First-principles data

## In$_{4}$SnMgSe$_{8}$ (No. 160), neutral Sn-on-Se antisite (next to 3 In and 1 Mg), 28-atom supercell, referenced to the pure elements
rev-vdW-DF2 results
remark: doubtful: it includes the strain energy of another functional's geometry
E$_{form}$: 2.32 eV

## ZnO (100) (No. 62), t$_{film}$ = 14.2 Å
r2SCAN results
electron affinity (EA): 4.65 eV
measured: ZnO (P63mc): electron affinity 4.35 eV (approximate)

## PtPdS4 (C2/m)
TPSS results
remark: doubtful: it includes the strain energy of another functional's geometry
E$_{form}$: -0.19 eV atom⁻¹

## Ni$_{2}$MgSi$_{2}$, film, in (100) orientation,, roughly 11 angstroms thick, using the ordered phase's crystallographic axes, outermost magnesium atoms replaced by indium
LDA results
E$_{vac}$ − E$_{F}$: 4.95 eV

## Pb$_{3}$Zr$_{5}$P (No. 193), Se dopant on a P site, 1-in-4 replacement
HSE06 results
energy of substitution: 0.41 eV

## SnAuU (No. 194)
PBEsol+SOC results
magnetic moment per atom: 0.82 μB/atom

## YBiSe (P4/nmm), (100) surface, 6.3 Å film
r2SCAN results
average nearest-neighbor distance: 2.902 angstrom
extent of the slab's atomic coordinates along the surface normal: 4.785 angstrom
minimum nearest-neighbour distance: 2.717 angstrom

## ScCoH3 (Cmcm)
HSE06 results
calculated band-gap energy: 0.00 eV

## Na$_{3}$Ba$_{3}$PBi$_{2}$ (No. 189)
PBEsol results
remark: without LO-TO splitting
highest optical phonon frequency at Γ: 176 cm-1

## Cu$_{5}$Pd$_{6}$Ge (No. 71), neutral Pd-on-Cu antisite (next to 6 Cu and 8 Pd), supercell of 24 atoms
LDA results
electronic DOS in a window of about ±0.4 eV centered on the Fermi energy: 0.345 states/eV per atom

## Ta2NbWS8 (P-6m2), Fe substituting for W, 1 in 4
rVV10 results
electronic DOS in a window of about ±0.4 eV centered on the Fermi energy: 0.574 states/eV per atom
net μ$_{spin}$ per cell: 0.049 μB
highest spin magnetic moment among all atomic sites: 1.643 μB

## Al$_{2}$Ni$_{3}$PdZr$_{2}$ (No. 156), Sn dopant on an Al site (next to 3 Ni and 3 Pd), 1-in-8 replacement
r²SCAN+SOC results
electronic DOS in a window of about ±0.4 eV centered on the Fermi energy: 0.564 states/eV per atom

## AuNb$_{2}$C (11$\bar{2}$0) (No. 160), t$_{film}$ = 4.7 Å
r2SCAN results
γ$_{surf}$: 2.22 J/m^2

## SnZnNa$_{2}$SSe$_{3}$ (No. 8)
r2SCAN results
remark: doubtful
hole effective mass (harmonic mean over directions): 0.925 m0

## Y$_{3}$La$_{2}$ (11$\bar{2}$0) (No. 166), t$_{film}$ = 5.4 Å
PBEsol results
γ$_{surf}$: 1.09 J/m^2

## B1 NpTe
PBEsol+SOC results
electronic DOS in a window of about ±0.2 eV centered on the Fermi energy: 3.529 states/eV per atom
highest spin magnetic moment among all atomic sites: 3.554 μB
maximum absolute site-resolved orbital moment m$_{orb}$: 3.467 μB

## CrIr7 (Fm-3m)
r2SCAN results
electronic DOS in a window of about ±0.4 eV centered on the Fermi energy: 0.780 states/eV per atom
spin polarisation of the electronic states near the Fermi level: 16.27 %
highest spin magnetic moment among all atomic sites: 2.727 μB

## SrO, film, in (10$\bar{1}$1) orientation,, ≈15 Å thick, O → Se substitution at the outermost O sites
LDA results
electron affinity (EA): 5.64 eV

## Si$_{2}$N$_{2}$O (No. 36), Co dopant on a Si site, 1-in-16 replacement
r²SCAN+rVV10 results
net μ$_{spin}$ per cell: 5 μB
highest spin magnetic moment among all atomic sites: 2.969 μB

## Pd8CuSi2 (Immm), (001) surface, 5.7 Å film
r2SCAN results
electronic DOS in a window of about ±0.2 eV centered on the Fermi energy: 0.657 states/eV per atom

## Rb2VCl3F (Immm), (100) surface, 6.3 Å film
HSE06 results
remark: not the ground state
magnetic moment per atom: 0.43 μB/atom

## YF3 (P-3c1), (0001) surface, 10.4 Å film
LDA results
electron affinity (EA): 1.92 eV

## CsLiCu2Br4 (I222), (100) surface, 9.8 Å film
MS0 results
electron affinity (EA): 2.54 eV

## ordered In$_{0.25}$Al$_{0.75}$Sb (11$\bar{2}$0) (No. 160), t$_{film}$ = 8.8 Å
N12 results
calculated smallest direct gap: 1.220 eV